compound  symmetry  functional  remark  result
hexagonal Y3Sc3RhSi2  P-62m  PET-OMAD-S (machine-learned potential)  -  shear modulus (Hill average) 39.15 GPa; Young's modulus (Hill average) 100.3 GPa; elastic constant C11 124.6 GPa; elastic constant C12 48.71 GPa; elastic constant C13 58.70 GPa; elastic constant C33 106.8 GPa
trigonal Hf6CO2  P-31m  SevenNet-0 (machine-learned potential)  -  shear modulus (Hill average) 41.66 GPa; Young's modulus (Hill average) 115.5 GPa; elastic constant C11 236.0 GPa; elastic constant C12 152.1 GPa; elastic constant C13 138.1 GPa; elastic constant C33 207.8 GPa
hexagonal ordered K2Mg0.5Cd0.5Sn  P-6m2  PET-MAD-S 1.6 (machine-learned potential)  -  shear modulus (Hill average) 12.08 GPa; Young's modulus (Hill average) 28.35 GPa; elastic constant C11 41.61 GPa; elastic constant C12 8.67 GPa; elastic constant C13 7.19 GPa; elastic constant C33 15.36 GPa
tetragonal Ta3Nb4Mn  P4/mmm  SevenNet-0 (machine-learned potential)  -  shear modulus (Hill average) 20.57 GPa; Young's modulus (Hill average) 59.63 GPa; elastic constant C11 243.9 GPa; elastic constant C12 190.3 GPa; elastic constant C13 180.2 GPa; elastic constant C33 203.1 GPa
Au2SnBi  P-6m2  PET-OMAD-S (machine-learned potential)  -  shear modulus (Hill average) 19.81 GPa; Young's modulus (Hill average) 55.09 GPa; elastic constant C11 104.6 GPa; elastic constant C12 69.66 GPa; elastic constant C13 69.38 GPa; elastic constant C33 136.1 GPa
monoclinic V2OH4  C2/m  PBEsol  -  shear modulus (Hill average) 80.13 GPa; Young's modulus (Hill average) 204.8 GPa; highest zone-centre vibration of the computed cell 1492 cm⁻¹; Poisson's ratio (Hill average) 0.278; longitudinal speed of sound in a polycrystal 7.850 km/s; transverse speed of sound in a polycrystal 4.351 km/s
orthorhombic Cd2HgSeTe2  Cmc21  Stillinger-Weber (force field)  -  shear modulus (Hill average) 19.98 GPa; Young's modulus (Hill average) 52.26 GPa; Poisson's ratio (Hill average) 0.308; longitudinal speed of sound in a polycrystal 3.300 km/s; transverse speed of sound in a polycrystal 1.738 km/s; elastic Debye temperature 182.6 K
tetragonal Pd4CuAl3  P4/mmm  PET-OMAD-S (machine-learned potential)  -  shear modulus (Hill average) 37.01 GPa; Young's modulus (Hill average) 103.0 GPa; elastic constant C11 166.3 GPa; elastic constant C12 154.8 GPa; elastic constant C13 149.3 GPa; elastic constant C33 190.2 GPa
trigonal Zn5HgTe6  P31m  Stillinger-Weber (force field)  -  shear modulus (Hill average) 19.25 GPa; Young's modulus (Hill average) 51.25 GPa; highest zone-centre vibration of the computed cell 275.5 cm⁻¹; energy of mixing from ZnTe and HgTe in the P63mc structure 3.531 meV/atom; Poisson's ratio (Hill average) 0.332; longitudinal speed of sound in a polycrystal 3.530 km/s
Ga4Al2As5P  C222  GFN1-xTB (tight binding)  -  shear modulus (Hill average) 30.53 GPa; Young's modulus (Hill average) 78.54 GPa; highest zone-centre vibration of the computed cell 344.6 cm⁻¹; energy of mixing from Ga2AlP3 and Ga2AlAs3 in the I-4m2 structure -12.29 meV/atom; Poisson's ratio (Hill average) 0.286; Vickers hardness (empirical estimate) 4.610 GPa
monoclinic ordered Cs0.5Rb0.5Na2As0.5P0.5  C2  SevenNet-0 (machine-learned potential)  doubtful: it relaxed to a cell whose proportions differ from the given one's by over 8%  shear modulus (Hill average) 8.29 GPa; Young's modulus (Hill average) 20.57 GPa; highest zone-centre vibration of the computed cell 206.3 cm⁻¹; energy of mixing from CsRbNa4As2 and CsRbNa4P2 in the Pmm2 structure 1.082 meV/atom; Poisson's ratio (Hill average) 0.240; longitudinal speed of sound in a polycrystal 3.060 km/s
Hg2SeS  Cm  Stillinger-Weber (force field)  -  shear modulus (Hill average) 21.29 GPa; Young's modulus (Hill average) 57.06 GPa; highest zone-centre vibration of the computed cell 337.7 cm⁻¹; energy of mixing from HgSe and HgS in the P63mc structure 4.384 meV/atom; Poisson's ratio (Hill average) 0.340; longitudinal speed of sound in a polycrystal 3.312 km/s
monoclinic Sn3Si2C  Cm  PET-OMAD-S (machine-learned potential)  -  shear modulus (Hill average) 26.11 GPa; Young's modulus (Hill average) 69.03 GPa; highest zone-centre vibration of the computed cell 798.7 cm⁻¹; Poisson's ratio (Hill average) 0.322; longitudinal speed of sound in a polycrystal 4.231 km/s; transverse speed of sound in a polycrystal 2.167 km/s
Zr4Cu3  I4/mmm  MACE-MPA-0 (machine-learned potential)  -  shear modulus (Hill average) 40.80 GPa; Young's modulus (Hill average) 108.4 GPa; elastic constant C11 155.6 GPa; elastic constant C12 74.84 GPa; elastic constant C13 92.08 GPa; elastic constant C33 123.1 GPa
tetragonal ordered IrRhZnAl0.5In0.5  P-42m  PBEsol  -  shear modulus (Hill average) 96.06 GPa; Young's modulus (Hill average) 250.4 GPa; highest zone-centre vibration of the computed cell 330.9 cm⁻¹; energy of mixing from IrRhZnAl and IrRhZnIn in the P-43m structure 25.49 meV/atom; Poisson's ratio (Hill average) 0.303; longitudinal speed of sound in a polycrystal 5.169 km/s
orthorhombic Zr2Al  Cmcm  MACE-MPA-0 (machine-learned potential)  -  shear modulus (Hill average) 53.51 GPa; Young's modulus (Hill average) 137.3 GPa; elastic constant C11 169.8 GPa; elastic constant C12 82.69 GPa; elastic constant C13 55.84 GPa; elastic constant C33 224.3 GPa